Simulation summary

Crystal	Symmetry	Theory	Remark	Result
LiZnGa3As4	P-42m	r2SCAN meta-GGA	-	effective hole mass mh* along the direction of largest mass 0.34 m₀; vertical energy spacing from the valence band edge to the next band below 0.06 eV; smallest energy separation to the next band among states near the valence band maximum 0.00 eV; abs(Ev↑ − Ev↓) 0.00 eV
LiBeGa4As5	I-4	r2SCAN meta-GGA	-	effective hole mass mh* along the direction of largest mass 0.36 m₀; vertical energy spacing from the valence band edge to the next band below 0.09 eV; smallest energy separation to the next band among states near the valence band maximum 0.02 eV; abs(Ev↑ − Ev↓) 0.00 eV
Cs3RbTlAl3S8	C2	r2SCAN meta-GGA	or more	effective hole mass mh* along the direction of largest mass 50 m₀
Ca7Ag16CdTe16	P2/m	r2SCAN meta-GGA	-	effective hole mass mh* along the direction of largest mass 0.70 m₀; vertical energy spacing from the valence band edge to the next band below 0.01 eV; smallest energy separation to the next band among states near the valence band maximum 0.00 eV; abs(Ev↑ − Ev↓) 0.00 eV
Sr3C4Te	C2/m	r2SCAN meta-GGA	or more	effective hole mass mh* along the direction of largest mass 50 m₀
Mg2ZnBeTe4	Pc	r2SCAN+rVV10	-	effective hole mass mh* along the direction of largest mass 1.24 m₀; vertical energy spacing from the valence band edge to the next band below 0.00 eV; smallest energy separation to the next band among states near the valence band maximum 0.00 eV; abs(Ev↑ − Ev↓) 0.00 eV
Ga2S3	P63cm	r2SCAN+rVV10	or more	effective hole mass mh* along the direction of largest mass 50 m₀
MgZn2Be3Te6	I-42d	r2SCAN+rVV10	-	effective hole mass mh* along the direction of largest mass 0.53 m₀; vertical energy spacing from the valence band edge to the next band below 0.01 eV; smallest energy separation to the next band among states near the valence band maximum 0.00 eV; abs(Ev↑ − Ev↓) 0.00 eV